compound	functional	remark	result	lab value
Nb₃Te/AlN(0001̄) Schottky contact	r²SCAN with HSE06 band edges	this method failed its lab check	electron barrier 2.31 eV; hole barrier 3.30 eV	-
W₂C(101) contact on Zr₃GeO₈(101)	r²SCAN+rVV10 with HSE06 band edges	this method failed a lab check: a barrier's change between two metals on one substrate	electron barrier 1.71 eV; hole barrier 4.01 eV	-
Hf₅Si₃/Si(111) Schottky contact, with Zn segregation	r²SCAN with HSE06 band edges	this method failed its lab check	electron barrier 0.38 eV; hole barrier 0.74 eV	-
Sc₂O₃(110)–Zn(0001) interface	r²SCAN+rVV10 with HSE06 band edges	-	electron barrier 2.03 eV	-
Ti₂AlN/3C-SiC(110) Schottky contact	r²SCAN with HSE06 band edges	this method failed its lab check	electron barrier 0.52 eV; hole barrier 1.71 eV	-
AgZn/α-Ga₂O₃(0001) Schottky contact	r²SCAN with HSE06 band edges	this method failed its lab check	electron barrier 1.05 eV; hole barrier 3.57 eV	-
ZrSe₂ monolayer/Os(101̄0) interface	r²SCAN+rVV10 with HSE06 band edges	this method failed a lab check: a barrier's change between two contacts, against spectra	electron barrier 0.362 eV; hole barrier 0.68 eV	-
TiIr on c-BN(110)	r²SCAN with HSE06 band edges	this method failed its lab check	electron barrier 3.13 eV; hole barrier 2.65 eV	-
Mo(110) contact on CuGaS₂(101)	r²SCAN+rVV10 with HSE06 band edges	this method failed a lab check: a barrier's change between two metals on one substrate	electron barrier 0.78 eV; hole barrier 1.40 eV	-
Au(111) contact on Ho₂O₂Se(0001)	r²SCAN+rVV10 with HSE06 band edges	this method failed a lab check: a barrier's change between two metals on one substrate; 4f levels left out	electron barrier 2.40 eV; hole barrier 0.57 eV	-
a-CaHfO₃ in contact with Si	r²SCAN with hybrid band edges	a learned potential made the glass; this method failed its lab check	electron barrier 1.688 eV; hole barrier 3.138 eV	-
Zr(101̄0) contact on MgAl₂C₂(101̄1)	r²SCAN+rVV10 with HSE06 band edges	this method failed a lab check: a barrier's change between two metals on one substrate	electron barrier 1.29 eV; hole barrier 1.24 eV	-
Fm-3m ThP(100) on P4/nmm BaHBr(001)	r²SCAN+rVV10 with HSE06 band edges	this method failed a lab check: a barrier's change between two metals on one substrate	electron barrier 0.62 eV; hole barrier 3.46 eV	-
P4/mmm MnPt(110) on I4/mmm Nd2O2Te(102)	r²SCAN+rVV10 with HSE06 band edges	this method failed a lab check: a barrier's change between two metals on one substrate; 4f levels left out	electron barrier 1.47 eV; hole barrier 0.70 eV	-
Re on GaN(0001)	r²SCAN with HSE06 band edges	this method failed its lab check	electron barrier 1.40 eV; hole barrier 1.76 eV	Re on GaN: Schottky barrier for electrons 0.82 eV (1.5e+17 carriers per cm³, n-type, ideality factor 1.1)
TaSi₂/Si(001) Schottky contact, with La segregation	r²SCAN with HSE06 band edges	this method failed its lab check	electron barrier 0.24 eV; hole barrier 0.88 eV	-
HfSi₂(010) contact on Ba₂SnO₄(001)	r²SCAN+rVV10 with HSE06 band edges	this method failed a lab check: a barrier's change between two metals on one substrate	electron barrier 1.72 eV; hole barrier 2.71 eV	-
hexagonal Co(101̄1) contact on Ca₄Bi₂O(001)	r²SCAN+rVV10 with HSE06 band edges	this method failed a lab check: a barrier's change between two metals on one substrate	electron barrier 0.40 eV; hole barrier 0.52 eV	-
Sc₅Sn₃/InAlP₂(001) Schottky contact	r²SCAN with HSE06 band edges	this method failed its lab check	electron barrier 1.21 eV; hole barrier 1.02 eV	-
NaTaO₃(120)–W(110) interface	r²SCAN+rVV10 with HSE06 band edges	-	electron barrier 0.13 eV	-
amorphous Zr0.6Ta0.4O2.2 on GaN	r²SCAN with hybrid band edges	a learned potential made the glass; this method failed a lab check: barrier for electrons	electron barrier 1.252 eV	-
Ta₂Ni/H-terminated diamond(001) Schottky contact	r²SCAN with HSE06 band edges	this method failed its lab check	electron barrier 4.40 eV; hole barrier 0.90 eV	-
ScSi/Si(001) Schottky contact, with Cl segregation	r²SCAN with HSE06 band edges	this method failed its lab check	electron barrier 0.35 eV; hole barrier 0.77 eV	-
Ru₂Si/Si(001) Schottky contact, with Ca segregation	r²SCAN with HSE06 band edges	this method failed its lab check	electron barrier 0.29 eV; hole barrier 0.83 eV	-